Calculated properties

low-density amorphous structure of InGaZnO4 at 4.75 grams per cubic centimetre, Zn atom (bonded to 4 O; 3.95 Å from the defect) at an O vacancy (charge +2; the missing O was bonded to 2 In and 1 Zn; nearest metals Zn at 2.4 Å, Zn at 2.8 Å, In at 2.9 Å, Ga at 3.9 Å and Zn at 4.0 Å) by HSE06 on r2SCAN geometries (remark: such values missed their lab check; a learned potential made the glass; includes a lasting rearrangement of the glass; the sign means little, as η is near 1) => ⁶⁷Zn quadrupolar coupling constant C_Q 13.1 MHz